Compound  Space group  Theory  Mean electron mass [electron masses]
Zn3Cr4(PO4)6  P-1, #2  r²SCAN+U  5.30
C16H22N8NiO10  P-1, #2  r²SCAN+rVV10  8.20
Cs7O2Br3  I4/mmm  r²SCAN+rVV10  0.42
Li4Fe2WTeO12  P1  r²SCAN+U  2.40